crystal	functional	remark	result
Pm-3n Mo3Ga(110) on Amm2 BaTiO3(010)	r²SCAN+rVV10	this method failed a lab check: work of separation	separation work 2.00 J/m²
platinum(110)/bismuth dioxide (100)	r²SCAN+rVV10	this method failed a lab check: work of separation	separation work 1.57 J/m²
interface between lead(111) and C-terminated tungsten carbide (0001)	r²SCAN+rVV10	-	ideal work of separation (W_sep) 2.21 J/m²; Wad (capped at 2γ_metal) 0.931 J/m²; contact angle θ 0 °; equilibrium interface separation deq 1.87 angstrom
zinc gallium telluride (001)/barium stannate (110), coincidence cell 4	r²SCAN+rVV10	-	separation work 0.864 J/m²; shortest interfacial contact distance 1.87 angstrom; interface dipole (ID) 0.150 eV